Calculated properties

1. Sn3Se (space group Pmm2): HSE calculated band gap 0.00 eV
2. Na₂C₆O₆S₂Cl₄·2H₂O (space group #14): HSE calculated band gap 3.88 eV
3. NH₄NaPO₃F·H₂O (space group #7): HSE calculated band gap 6.91 eV
4. type-I clathrate Sn: r²SCAN calculated band gap 1.01 eV [lab value: Sn (α, Fd-3m): band gap 0.0 eV (0 K)]